Simulation summary

We ran HSE06+D3(BJ) on a molybdenum vacancy close to the a-HfO2/ML-MoS2 interface (distance 3.0 Å from interface 1 into the MoS2 monolayer, site bonded to 6 S atoms) (remark: one site in one model; includes a wider rearrangement of the stack; the carrier is trapped on other atoms nearby; not converged with the cell's size; this method missed its lab check; includes rebonding) and found that its vertical charge transition level (+1 → 0, at the charge-+1 geometry) above the valence band edge of monolayer MoS2 is 1.52 eV, its reorganisation energy released in charge state 0 after vertical charge transition from +1 is 0.15 eV and its ΔQ between the relaxed geometries of charge states +1 and 0 is 3.1 amu^½ Å.